DFT results

compound  space group  system  theory  remark  result
Ta(NMe2)5 adsorbed on bare β-Ga2O3(010)  -  adsorbed without dissociation, 0.73/nm²  RPBE-D3//r2SCAN+rVV10  not checked against measurements; partly dissociated, with a bond stretched by over 18%; the surface is metastable, as it has a lower form; at best metastable, as a reacted form is lower in r2SCAN+rVV10  adsorption energy (negative if bound) -2.51 eV
bare Ge(100), with buckled dimers (p(2×2))  -  surface Ge atom (bonded to 3 Ge, and to Mo of the adsorbate; 0.5 Å below the adsorbate-free surface's top heavy atom) beside intact adsorbed MoO2Cl2, coverage 0.78 per nm²  HSE06 ΔSCF on r2SCAN+rVV10 geometries  its lab check passed, but had no case like this; a 3p hole stands in for the 3d one  Ge 3d5/2 XPS binding energy referred to the vacuum level of the surface before adsorption and calibrated to a single measured peak 33.76 eV; ΔE_B(Ge 3d5/2) relative to the substrate line -0.06 eV
clean AlN(10-10)  -  O atom (in CHO2; bonded to C, and to Al of the surface; one of 2 alike) of reacted HCOOH (split into CHO2 (on Al) and H (on N)), areal coverage of 1.08 per square nanometer  r2SCAN ΔSCF on r2SCAN+rVV10 geometries  its lab check passed, but had no case like this; other products may be lower; less sure, as electrons probably drifted into a level that the hole pulls down  O 1s XPS binding energy referred to the vacuum level of the surface before adsorption and calibrated to a single measured peak 538.11 eV
HCl on a-Si3N4 with 4.3 NH2 and 4.3 NH per nm²  -  adsorbed without dissociation, 0.86/nm²  CCSD(T)-corrected RPA+rSE//r2SCAN+rVV10  not checked against measurements; one small patch, and a learned potential made the glass; the surface is metastable, as it has a lower form; at best metastable, as a reacted form is lower in r2SCAN+rVV10  adsorption energy (negative if bound) -0.22 eV
Ag adatom on a free-standing 1H-WS2 monolayer with a nearest-neighbour S divacancy in the top layer  -  adatom binding site reached from the lower side  r2SCAN+rVV10  this method missed its lab check  signed height from the midplane of the layer, positive above -3.49 angstrom
SeEt2 adsorbed on hydroxylated α-Al2O3(0001), with 15.3 bridging OH per nm²  -  adsorbed without dissociation, 0.73/nm²  HSE06-D3//r2SCAN+rVV10  not checked against measurements  adsorption energy (negative if bound) -0.81 eV
4H-SiC  P63mc  interstitial N, net spin 1 μB at charge 0 and 0 μB at charge -1, in a metastable form at charge -1  DFT-r2SCAN  -  offset ΔQ of the potential energy curve minima for charge states 0 and -1 2.16 amu^½ Å; maximum displacement of any atom between the q = 0 and q = -1 geometries 0.38 angstrom
amorphous HfO2 with 6.7 OH per nm²  -  reaction [C6H5N]H* + Hf(NEtMe)4 → [C6H5N]Hf(NEtMe)3* + HNEtMe (Hf(NEtMe)4 = tetrakis(ethylmethylamido)hafnium) at a full inhibitor layer of aniline (bound by aniline + OH* → C6H6N* + H2O; 4.2 per nm²), 1.19 nm² cell, gas at 10 Pa  transition-state theory on HSE06-D3(BJ)//r2SCAN+rVV10  not checked against measurements; a higher saddle may lie on the way; an unconfirmed saddle; crowded by its periodic images; one patch of a glass that a learned potential made; with estimated vibrations  log₁₀ of the net reaction rate per surface site (s⁻¹) at 150 °C, side reactions ignored -28.8; log₁₀ of the net reaction rate per surface site (s⁻¹) at 250 °C, side reactions ignored -24.6; log₁₀ of the net reaction rate per surface site (s⁻¹) at 350 °C, side reactions ignored -21.7
amorphous Ga-Zn oxide (Ga:Zn = 1:5)  -  Zn atom (neighbours O at 1.90, 1.92 and 1.98 Å; H at 1.72 Å; nearest metal Ga at 2.85 Å; 1.72 Å from the defect) at interstitial H (charge 0; as H on metal; nearest metals Zn at 1.6 Å, Zn at 1.7 Å, Zn at 2.6 Å, Zn at 2.7 Å and Ga at 3.3 Å)  DFT-r2SCAN  a learned potential made the glass; the structure isn't a minimum in HSE06; the isotropic part lacks core polarization; this form is never the stable one in HSE06  isotropic HFCC of ⁶⁷Zn -30.9 MHz; zinc-67 principal hyperfine parameter A of smallest magnitude -23.3 MHz; intermediate-magnitude principal value of the ⁶⁷Zn hyperfine tensor -28.5 MHz; ⁶⁷Zn hyperfine coupling A_zz (largest-magnitude principal value) -40.8 MHz
gaseous TiF(OH)  -  name: fluoro(hydroxo)titanium  ωB97M-V//ωB97X-D3(BJ)  not checked against measurements  IE_v 7.44 eV; adiabatic ionisation energy 7.25 eV; vertical EA 0.69 eV; AEA 0.77 eV; first VDE of the corresponding monoanion 0.78 eV
F-terminated α-cristobalite SiO2(101) (4.9 F nm⁻²)  -  etch step (*O)SiF3 + HF(g) + H2O(g) → *OH + H2O(g) + SiF4(g) (HF breaking the last Si-O back bond, with H2O as the proton's relay; once the site has reacted with 2 HF), 1.63 nm² supercell  rev-vdW-DF2//r2SCAN+rVV10  not checked against measurements  ΔE_ads of the co-adsorbed reactant pair (negative if favorable) -1.06 eV; ΔE_rxn with reactants and products at infinite separation -0.17 eV; energy of reaction from infinitely separated reactants to surface-bound products prior to desorption -1.04 eV; desorption energy E_des of both gas-phase products 0.88 eV
a single Cu adatom on two layers of pseudomorphic Cu on Rh(111)  -  -  DFT-PBEsol  the same calculation in r2SCAN+rVV10 missed its lab check on metal adatoms; the added element's arrangement is assumed  adsorption energy referenced to the isolated gas-phase atom (negative if bound) -3.111 eV
aqueous [Zn(C6H5O7)(OH)(H2O)]²⁻ ion  -  distorted trigonal bipyramidal, singlet, ligand bound by 1 alcohol OH and 2 carboxyl O, protonated at coordinated alcohol O; ligand, in any protonation state: citrate  ωB97M-V/SMD//B3LYP-D4 with no outer waters  -  energy of the highest occupied molecular orbital -9.532 eV; ε_LUMO (orbital may be diffuse) 0.642 eV; ΔE_solv (continuum model) -795.7 kJ/mol; dipole moment about the center of mass 11.17 D
low-density a-InGaZnO4 model with ρ = 5.24 g·cm⁻³  -  In atom (bonded to 5 O at 2.08 to 2.30 Å), melt-quench model no. 5, without defects  DFT-r2SCAN  such values missed their lab check, which had only other elements; a learned potential made the glass  ¹¹⁵In nuclear quadrupole coupling constant (C_Q) -195 MHz; η (EFG) 0.74
water-induced Ga–P bond scission in aqueous Ga(OH)2(H2O)-PH2 (a molecular model of GaP)  -  hydrolytic cleavage in neat water with 4 additional explicit waters  LC-ωPBE-D3(BJ)/SMD//B3LYP-D4  this method missed its lab check; the change with temperature is unreliable; the metal has fewer neighbors than in many solids, so may react far more easily than its film; the metal may hold too few waters; ωB97M-V's barriers on metals are below measured ones  base-10 logarithm of the per-bond Eyring rate (s⁻¹) in neat water at 80 °C 3.8; base-10 logarithm of the per-bond Eyring rate (s⁻¹) in neat water at 160 °C 3.6
the gas-phase dissociative ionization e⁻ + (SiH2O)3 → H5O3Si3⁺ (SMILES O1[SiH]O[SiH2]O[SiH2]1) + H + 2 e⁻  -  parent molecule: cyclotrisiloxane  r2SCAN-D4//ωB97X-D3(BJ)  not checked against measurements  0 K thermochemical limit for the reaction 10.71 eV
first intermediate in the aqueous cleavage of the Hf-O bond of Hf(OH)3-OZr(OH)3 (a cluster model of doped or mixed HfO2) by HF2⁻  -  3 further explicit waters, etchant at 1 mol/L, a path on which the metal first binds the new group; at this point: with the bond whole and a new group other than water on the metal  ωB97M-V/SMD//B3LYP-D4  -  Hf-O Wiberg bond order (bond to the leaving group) 0.78; intrinsic atomic orbital (IAO) charge on the Hf center 1.73 e; IAO partial charge of the leaving oxygen atom -0.87 e; WBI(Hf–F, new bond) 0.59
the first transition state in the aqueous cleavage of the Si-O bond of Si(OSiH3)2(SiH3)-OSiH3 (a cluster model of silicon's native oxide) by HF  -  3 further explicit waters, etchant at 1 mol/L, associative path; at this point: Si-F forms and 2 H transfers  ωB97M-V/SMD//B3LYP-D4  -  Si-O Wiberg bond order (bond to the leaving group) 0.70; intrinsic atomic orbital (IAO) charge on the Si center 1.50 e; IAO partial charge of the leaving oxygen atom -1.00 e; bond order (Wiberg) of the nascent Si–F bond 0.28
tetragonal GeSi3  P-4m2  Sr dopant on a Ge site (Sr_Ge), alloy with ordered site occupancies  DD-RSH-CAM  a charge may not be stable; this method missed its lab check  (2-/1-) CTL above the VBM 0.76 eV; (2-/1-) CTL below the CBM 0.13 eV
amorphous multicomponent oxide with In, Ga and Zn cations in a mole ratio of 2:3:1  -  Ga atom (bonded to 5 O; 2.58 Å from the defect) at interstitial H (charge +1; as a hydroxyl; nearest metals Ga at 2.6 Å, Zn at 2.6 Å, Ga at 2.6 Å, Ga at 2.9 Å and Ga at 3.3 Å)  LAK on r2SCAN geometries  such values missed their lab check; a learned potential made the glass; the sign means little, as η is near 1  ⁷¹Ga quadrupolar coupling constant C_Q -18.7 MHz
lone W adatom on W(110) capped with one pseudomorphic Au monolayer  -  -  r2SCAN+rVV10  a lower site may have been missed; the adatom is metastable, as it's lower once it enters or rearranges the surface; functionals disagree on its spin; the added element's arrangement is assumed  ΔE for adatom–surface atom exchange -3.807 eV
trigonal Al3Pd2  P-3m1  antisite Al on the Pd sublattice (Al_Pd)  RPBE + dilute-defect thermodynamics with r2SCAN vibrations  not checked against measurements  base-10 logarithm of the equilibrium number of defects per lattice site at 400 °C in the stoichiometric compound -3.7; log₁₀ of the thermal-equilibrium defect concentration per lattice site at 400 °C for an 0.2 at.% Al excess -2.8; log₁₀ of the thermal-equilibrium defect concentration per lattice site at 400 °C for an 0.2 at.% Pd excess -4.9
a parallel bilayer of SnSe2 in AbC BcA stacking  -  sites lettered from the bottom, anions in capitals  optB86b-vdW  not checked against measurements; sensitive to the choice of valence shells  total energy relative to the AbC AbC-stacked bilayer 35.02 meV per unit cell; perpendicular distance between facing atomic planes of neighbouring layers 3.124 angstrom
gaseous MoHF5⁻  -  doublet, anion of: pentafluorohydridomolybdenum  ωB97X-D3(BJ)  -  stockholder (Hirshfeld) charge on Mo 0.76 e; stockholder (Hirshfeld) charge on H -0.16 e; minimum Hirshfeld atomic charge q(F) -0.36 e; most positive stockholder (Hirshfeld) charge of any F atom -0.28 e; spin population (Hirshfeld) of the molybdenum atom 0.83; spin population (Hirshfeld) of the hydrogen atom 0.00